Simulation summary

[DFT-r2SCAN] SrCu2F11 (strontium copper fluoride) in No. 140: conduction-band effective mass parallel to the ab plane = 2.3 mₑ
[r2SCAN+rVV10] C18H10N2O2S2 in No. 9: effective mass of electrons at an angle of 3° to the crystallographic a axis = 3.7 mₑ, electron effective mass at 3° from the normal to the ab plane = 18 mₑ
[DFT-r2SCAN] neodymium sulfate in No. 15: electron effective mass m_e* along the b direction = 1.1 mₑ, electron effective mass along a direction 22° from [101] = 4.3 mₑ, electron effective mass along a direction 24° from [001] = 8.4 mₑ
[r2SCAN+U] Na3Ni(AsO4)(CO3) in No. 11: effective mass of electrons at an angle of 11° to the crystallographic a axis = 1.6 mₑ, electron effective mass at 11° from the normal to the ab plane = 3.5 mₑ, electron effective mass m_e* along the b direction = 5.9 mₑ
[DFT-r2SCAN] Na5AuO2(CO3) in No. 25: effective electron mass in the c direction = 0.45 mₑ, m_e* along a = 1.1 mₑ, electron effective mass m_e* along the b direction = 8.7 mₑ
[DFT-r2SCAN] LiCm2HO3 in Immm: m_e* along a = 0.45 mₑ, electron effective mass m_e* along the b direction = 0.53 mₑ, effective electron mass in the c direction = 1.3 mₑ
[DFT-r2SCAN] Ru2As3P in Pm: electron effective mass at 5° from the normal to the bc plane = 0.49 mₑ, electron effective mass m_e* along the b direction = 0.70 mₑ, electron effective mass along a direction 5° from [001] = 2.0 mₑ
[r2SCAN+rVV10] K2NaInCl6 (potassium sodium indium chloride) in No. 14: electron effective mass m_e* along the b direction = 0.70 mₑ, electron effective mass at 11° from the normal to the ab plane = 0.75 mₑ, effective mass of electrons at an angle of 11° to the crystallographic a axis = 0.86 mₑ
[DFT-r2SCAN] IrAsP in P21: electron effective mass at 4° from the normal to the bc plane = 0.69 mₑ, electron effective mass m_e* along the b direction = 1.3 mₑ, electron effective mass along a direction 4° from [001] = 1.4 mₑ
[r2SCAN+rVV10] tetraphosphorus nonaoxide in No. 167: conduction-band effective mass parallel to the ab plane = 4.3 mₑ, effective electron mass in the c direction = 4.2 mₑ
[r2SCAN+rVV10] ordered Mg0.5Cd0.5SnAs2 in No. 82: conduction-band effective mass parallel to the ab plane = 0.060 mₑ, effective electron mass in the c direction = 0.058 mₑ
[r2SCAN+U] SrFeCmO4 in No. 107: conduction-band effective mass parallel to the ab plane = 17 mₑ, effective electron mass in the c direction = 11 mₑ